We ran TPSS on Si_Al (site 2 of 4) in intermetallic IrAl in P3m1 (-3% biaxial strain in the (0001) plane, 1/16 doping) (remark: doubtful: it includes the strain energy of another functional's geometry) and found that its ΔE_sub is 0.49 eV.

When the (100) surface of yttrium scandium nitride YSc4N5 in C2/m (4.6 Å thin film) is calculated with PET-OMat-S+D3(BJ) (machine-learned potential), the E_surf is 3.47 J m⁻².